Simulation summary

## BeCN₂ (I4̄m2), Li interstitial defect, in equilibrium with the host's decomposition products
r2SCAN with HSE06 band edges results
remark: further charges may be stable
defect formation energy at the valence band maximum (q = +1): -0.31 eV
defect formation energy at the valence band maximum (q = 0): 2.78 eV

## diamond-cubic Ge (Fd-3m), interstitial H, in the growth that favours it most
r2SCAN with HSE06 band edges results
defect formation energy at the valence band maximum (q = +1): 1.89 eV
defect formation energy at the valence band maximum (q = 0): 2.48 eV
defect formation energy at the valence band maximum (q = -1): 2.68 eV

## inverse spinel zinc orthostannate (P4₁22), Li substituting for Zn, 4a site (0, 0.22, 0), most favorable growth conditions for the defect
r2SCAN with HSE06 band edges results
defect formation energy at the valence band maximum (q = +1): 1.53 eV
defect formation energy at the valence band maximum (q = 0): 1.73 eV
defect formation energy at the valence band maximum (q = -1): 2.61 eV

## Cu2TiTe3 (C2/m), interstitial H, in the growth that favours it most
r2SCAN with HSE06 band edges results
defect formation energy at the valence band maximum (q = +1): 1.58 eV
defect formation energy at the valence band maximum (q = -1): 1.83 eV